First-principles data

r2SCAN predicts that CdZnS2 in R3m has a lattice constant a of 3.967 Å, a lattice parameter c of 19.71 Å, a density of 4.486 g/cc, a mean distance to the closest neighbouring atom of 2.385 Å, a shortest bond length from Zn to its first coordination sphere of 2.320 Å and a longest Zn–X distance (X = first-shell neighbor) of 2.396 Å.
PBEsol gives BaAg2TiSe4 in I222 (+1% isotropic strain within the (001) plane) a lattice constant a of 6.680 Å, a unit-cell parameter b of 7.563 Å, a lattice parameter c of 8.307 Å, a density of 5.673 g/cc, a mean distance to the closest neighbouring atom of 2.558 Å and a shortest bond length from Se to its first coordination sphere of 2.403 Å.
PBEsol gives Cd2Zn6S5Se3 in P3m1 a lattice constant a of 3.927 Å, a lattice parameter c of 26.01 Å, a density of 4.850 g/cc and a mean distance to the closest neighbouring atom of 2.377 Å.
PBEsol gives Pb2TiSnO6 in Amm2 a lattice constant a of 3.995 Å, a unit-cell parameter b of 7.966 Å, a lattice parameter c of 8.236 Å and a density of 8.578 g/cc.